{"compound": "barium strontium iron oxide (BaSr₂FeO₅)", "system": "thin (010)-oriented layer, thickness ≈ 12 Å, indices referred to the ordered cell", "method": "PBEsol+DMFT", "largest lasting moment of a d shell in the paramagnet [μB]": 4.451, "largest instantaneous moment of a d shell [μB]": 4.510}
{"compound": "iron cobalt arsenide (FeCoAs)", "space_group": "P6̄2m", "system": "Ni replacing Fe, 1 out of 9", "method": "PBEsol+DMFT", "largest lasting moment of a d shell in the paramagnet [μB]": 1.678, "largest instantaneous moment of a d shell [μB]": 2.237}
{"compound": "niobium molybdenum oxide (NbMoO₄)", "space_group": "I4̄m2", "system": "(100) facet, t_film = 4.0 Å", "method": "PBEsol+DMFT", "largest lasting moment of a d shell in the paramagnet [μB]": 0.799, "largest instantaneous moment of a d shell [μB]": 1.722, "mass enhancement of the quasiparticles": 1.780}
{"compound": "vanadium iron molybdenum boride (VFeMo₆B₈)", "space_group": "Cm", "method": "PBEsol+DMFT", "largest lasting moment of a d shell in the paramagnet [μB]": 1.005, "largest instantaneous moment of a d shell [μB]": 1.980, "mass enhancement of the quasiparticles": 1.469}
{"compound": "D019 Fe₃Ge", "system": "Ru replacing Ge, 1 out of 6", "method": "PBEsol+DMFT", "largest lasting moment of a d shell in the paramagnet [μB]": 1.690, "largest instantaneous moment of a d shell [μB]": 2.285}
{"compound": "Zr₄V₂C₃N₃", "space_group": "P3m1", "system": "Mo replacing vanadium (next to 6 N), 1 out of 6", "method": "PBEsol+DMFT", "largest lasting moment of a d shell in the paramagnet [μB]": 1.809, "largest instantaneous moment of a d shell [μB]": 2.304}
{"compound": "stannite Cu₂ZnGeS₄", "space_group": "I4̄2m", "system": "Cr replacing Zn, 1 out of 5", "method": "PBEsol+DMFT", "largest lasting moment of a d shell in the paramagnet [μB]": 4.288, "largest instantaneous moment of a d shell [μB]": 4.373}
{"compound": "beta-Ti₃Au", "space_group": "Pm3̄n", "method": "PBEsol+DMFT", "largest lasting moment of a d shell in the paramagnet [μB]": 0.205, "largest instantaneous moment of a d shell [μB]": 1.666}